## monoclinic SnNb(PO₄)₂ (space group C2/m)
r2SCAN results
distance between the nearest phosphorus and oxygen atoms: 1.50 Å
distance between the nearest niobium and oxygen atoms: 1.96 Å
distance between the nearest tin and oxygen atoms: 2.49 Å

## monoclinic Hf₂Pd₃Au₄ (space group C2/m)
r2SCAN results
distance between the nearest hafnium and palladium atoms: 2.75 Å
distance between nearest gold atoms: 2.83 Å
distance between the nearest palladium and gold atoms: 2.84 Å

## tetragonal ZrCu₂Zn₉ (space group I4₁/amd)
r2SCAN results
distance between nearest zinc atoms: 2.46 Å
distance between the nearest copper and zinc atoms: 2.49 Å
distance between the nearest zirconium and zinc atoms: 3.11 Å

## monoclinic Cs₂AcNp₃O₁₂ (space group C2/m)
r2SCAN+U results
distance between the nearest neptunium and oxygen atoms: 1.81 Å
distance between the nearest actinium and oxygen atoms: 2.63 Å
distance between the nearest cesium and oxygen atoms: 2.91 Å

## orthorhombic Sr₂NpO₄ (space group Pbam)
r2SCAN+U results
distance between the nearest neptunium and oxygen atoms: 2.19 Å
distance between the nearest strontium and oxygen atoms: 2.49 Å

## CrB-type LaGa (space group Cmcm)
r2SCAN results
distance between nearest gallium atoms: 2.63 Å
distance between the nearest lanthanum and gallium atoms: 3.24 Å

## monoclinic C₆H₅FN₂O₂ (space group P2₁/c)
r2SCAN+rVV10 results
distance between the nearest carbon and hydrogen atoms: 1.08 Å
distance between the nearest oxygen and nitrogen atoms: 1.22 Å
distance between the nearest carbon and nitrogen atoms: 1.33 Å
distance between the nearest carbon and fluorine atoms: 1.39 Å

## tetragonal TiFeCo₂ (space group P4/mmm)
r2SCAN results
distance between the nearest iron and cobalt atoms: 2.52 Å
distance between the nearest titanium and cobalt atoms: 2.52 Å